First-principles data

Crystal	System	Functional	Remark	Result
polar orthorhombic (Pca21) ZrO2 with Mg on 3.12% of the cation sites and Nb on 6.25% of the cation sites	zero stress, one Zr29Nb2MgO64 SQS supercell, best unconstrained minimum-energy path found for switching 32 f.u.	PBEsol	not checked against measurements	energy barrier for polarization reversal 31.5 meV per formula unit
(Mg, Hf)-codoped wurtzite AlN (25% and 25% of cation sites, respectively) with alternating doped and undoped basal planes	σ = 0, Al24Mg12Hf12N48 cell, lowest unconstrained +P → −P path found for 48 f.u.	PBEsol	not checked against measurements	energy barrier for polarization reversal 25.5 meV per formula unit
polar Pca2₁ phase of ZrO2 with 12.5 cat.% Sc and compensating vacancies on 3.12% of O sites	(001) layer under equibiaxial strain of 0%, one Zr28Sc4O62 special quasi-random cell, domain-wall-free polarization reversal through the tetragonal phase	PBEsol	not checked against measurements	energy barrier for polarization reversal 12.3 meV per formula unit; relative energy of the reversed state (initial state = 0, dopants not redistributed) 5.8 meV per formula unit; c-axis spontaneous polarization, half the polarization change on switching 41.2 μC/cm²
polar orthorhombic (Pca21) Hf0.5Zr0.5O2 with Ba on 3.12% of the cation sites and compensating vacancies on 1.56% of the O sites	(111) film at 0% biaxial strain, one quasi-random Zr16Hf15BaO63 cell, lowest unconstrained path found for polarization reversal in 32 formula units	r2SCAN	not checked against measurements	energy barrier for polarization reversal 48.3 meV per formula unit
wurtzite ZnO alloyed with Cd at 25% of the cation sites	(0001) film, +2% biaxial strain, one Zn36Cd12O48 SQS, lowest-barrier unconstrained switching path found, 48 f.u.	r2SCAN+rVV10	not checked against measurements	energy barrier for polarization reversal 49.7 meV per formula unit
polar orthorhombic (Pca21) ZrO2 with Ti on 12.5% of the cation sites	(111) layer under equibiaxial strain of +2%, one Zr28Ti4O64 special quasi-random cell, domain-wall-free polarization reversal through the tetragonal phase	LDA	not checked against measurements; the polar phase is strongly distorted	energy barrier for polarization reversal 28.9 meV per formula unit; relative energy of the reversed state (initial state = 0, dopants not redistributed) 7.8 meV per formula unit; c-axis spontaneous polarization, half the polarization change on switching 48.3 μC/cm²
magnesium- and zirconium-codoped wurtzite AlN, with 16.7% and 16.7% of cation sites occupied, respectively	(0001) film, +3% biaxial strain, one Al32Mg8Zr8N48 SQS, lowest-barrier unconstrained switching path found, 48 f.u.	r2SCAN	not checked against measurements	energy barrier for polarization reversal 44.5 meV per formula unit
polar orthorhombic (Pca21) HfO2 with La on 12.5% of the cation sites and compensating vacancies on 3.12% of the O sites, with the dopants filling adjacent cation planes in turn, normal to the polar phase's c axis	stress-free, Hf28La4O62 cell, lowest unconstrained path found for polarization reversal in 32 formula units	PBEsol	not checked against measurements; the polar phase is strongly distorted	energy barrier for polarization reversal 94.4 meV per formula unit
anion-substituted WZ GaN ([As] = 4.17% of anions)	σ = 0, Ga48N46As2 cell, lowest unconstrained +P → −P path found for 48 f.u.	r2SCAN	not checked against measurements	energy barrier for polarization reversal 112.5 meV per formula unit
polar Pca2₁ phase of Hf0.5Zr0.5O2 with 6.25 cat.% Lu and compensating vacancies on 1.56% of O sites	(111) film, -2% biaxial strain, one Hf15Zr15Lu2O63 SQS, lowest-barrier unconstrained switching path found, 32 f.u.	r2SCAN	not checked against measurements	energy barrier for polarization reversal 33.9 meV per formula unit
polar orthorhombic (Pca21) Hf0.25Zr0.75O2 with Sr on 3.12% of the cation sites and compensating vacancies on 1.56% of the O sites	stress-free, one quasi-random Zr24Hf7SrO63 cell, uniform polarization reversal with the polar and spacer layers swapping roles	r2SCAN	not checked against measurements	energy barrier for polarization reversal 49.2 meV per formula unit; relative energy of the reversed state (initial state = 0, dopants not redistributed) 18.3 meV per formula unit; c-axis spontaneous polarization, half the polarization change on switching 46.9 μC/cm²
polar orthorhombic (Pca21) ZrO2 with La on 12.5% of the cation sites and W on 6.25% of the cation sites	zero stress, one Zr26La4W2O64 SQS supercell, best unconstrained minimum-energy path found for switching 32 f.u.	LDA	not checked against measurements; the path passes a structure below both polar states; its saddle is one of uniform reversal	energy barrier for polarization reversal 5.4 meV per formula unit
polar orthorhombic (Pca21) HfO2 with C on 1.56% of the anion sites and compensating vacancies on 1.56% of the O sites	stress-free, Hf32CO62 cell, uniform polarization reversal with oxygen crossing the cation planes, through Pbcm	r2SCAN	not checked against measurements	energy barrier for polarization reversal 201.2 meV per formula unit; relative energy of the reversed state (initial state = 0, dopants not redistributed) 0.1 meV per formula unit; c-axis spontaneous polarization, half the polarization change on switching 75.1 μC/cm²
lithium- and zirconium-codoped wurtzite GaN, with 12.5% and 25% of cation sites occupied, respectively	zero stress, one Ga30Zr12Li6N48 SQS supercell, best unconstrained minimum-energy path found for switching 48 f.u.	PBEsol	not checked against measurements	energy barrier for polarization reversal 60.9 meV per formula unit
S-substituted polar orthorhombic Hf0.5Zr0.5O2 (Pca2_1) with S on 6.25% of the anion sites	zero stress, single Hf16Zr16O60S4 SQS, homogeneous polarization switching via Pbcm, O ions crossing the cation planes	PBEsol	not checked against measurements	energy barrier for polarization reversal 70.5 meV per formula unit; relative energy of the reversed state (initial state = 0, dopants not redistributed) 1.5 meV per formula unit; c-axis spontaneous polarization, half the polarization change on switching 53.6 μC/cm²
wurtzite Al0.67Sc0.33N alloyed with Y at 16.7% of the cation sites	(0001) film, 0% biaxial strain, Al24Sc16Y8N48 SQS cell, homogeneous polarization switching via the h-BN-like structure	LDA	not checked against measurements	energy barrier for polarization reversal 123.7 meV per formula unit; relative energy of the reversed state (initial state = 0, dopants not redistributed) 0.2 meV per formula unit
polar orthorhombic HfO2 doped with 3.12% Ca (cation-site basis) with both compensating (1.56%) and uncompensated (3.12%) vacancies on the O sites	zero stress, single Hf31CaO61 SQS, homogeneous polarization switching via Pbcm, O ions crossing the cation planes	r2SCAN	not checked against measurements	energy barrier for polarization reversal 176.6 meV per formula unit; relative energy of the reversed state (initial state = 0, dopants not redistributed) 14.5 meV per formula unit; c-axis spontaneous polarization, half the polarization change on switching 67.7 μC/cm²
polar orthorhombic (Pca21) ZrO2 with Ba on 6.25% of the cation sites and Ta on 12.5% of the cation sites	stress-free, one quasi-random Zr26Ta4Ba2O64 cell, uniform polarization reversal with the polar and spacer layers swapping roles	r2SCAN	not checked against measurements	energy barrier for polarization reversal 30.9 meV per formula unit; relative energy of the reversed state (initial state = 0, dopants not redistributed) -11.7 meV per formula unit; c-axis spontaneous polarization, half the polarization change on switching 45.8 μC/cm²
S-substituted polar orthorhombic HfO2 (Pca2_1) with S on 1.56% of the anion sites	Hf32O63S simulation cell under stress-free conditions, homogeneous 180° switching with the roles of the ferroelectric and spacer layers reversed	r2SCAN+rVV10	not checked against measurements	energy barrier for polarization reversal 84.2 meV per formula unit; relative energy of the reversed state (initial state = 0, dopants not redistributed) 23.6 meV per formula unit; c-axis spontaneous polarization, half the polarization change on switching 53.5 μC/cm²
polar Pca2₁ phase of HfO2 with 6.25 cat.% Y and compensating vacancies on 1.56% of O sites	(111) layer under equibiaxial strain of -3%, one Hf30Y2O63 special quasi-random cell, domain-wall-free polarization reversal through the tetragonal phase	HSE06 on r2SCAN+rVV10 geometries	not checked against measurements	energy barrier for polarization reversal 29.2 meV per formula unit
polar orthorhombic (Pca21) HfO2 with Mg on 3.12% of the cation sites and Mo on 3.12% of the cation sites	stress-free, one quasi-random Hf30MgMoO64 cell, uniform polarization reversal with oxygen crossing the cation planes, through Pbcm	PBEsol	not checked against measurements	energy barrier for polarization reversal 161.1 meV per formula unit; relative energy of the reversed state (initial state = 0, dopants not redistributed) -0.7 meV per formula unit; c-axis spontaneous polarization, half the polarization change on switching 68.8 μC/cm²
polar Pca2₁ phase of Hf0.5Zr0.5O2 with 6.25 cat.% Ba and compensating vacancies on 3.12% of O sites	(111) film, -2% biaxial strain, Hf15Zr15Ba2O62 SQS cell, homogeneous polarization switching via Pbcm with O crossing the cation planes	r2SCAN+rVV10	not checked against measurements	energy barrier for polarization reversal 107.2 meV per formula unit; relative energy of the reversed state (initial state = 0, dopants not redistributed) -5.3 meV per formula unit; c-axis spontaneous polarization, half the polarization change on switching 57.4 μC/cm²; out-of-plane P_s 34.1 μC/cm²
polar orthorhombic (Pca21) Hf0.5Zr0.5O2 with Y on 12.5% of the cation sites and W on 6.25% of the cation sites	zero stress, single Hf13Zr13Y4W2O64 SQS, homogeneous polarization switching via Pbcm, O ions crossing the cation planes	r2SCAN+rVV10	not checked against measurements	energy barrier for polarization reversal 165.7 meV per formula unit; relative energy of the reversed state (initial state = 0, dopants not redistributed) 3.3 meV per formula unit; c-axis spontaneous polarization, half the polarization change on switching 70.6 μC/cm²
polar orthorhombic (Pca21) HfO2 with Al on 6.25% of the cation sites and Nb on 6.25% of the cation sites	(001) film at -2% biaxial strain, one quasi-random Hf28Al2Nb2O64 cell, uniform polarization reversal with oxygen crossing the cation planes, through Pbcm	HSE06 on r2SCAN+rVV10 geometries	not checked against measurements	energy barrier for polarization reversal 158.8 meV per formula unit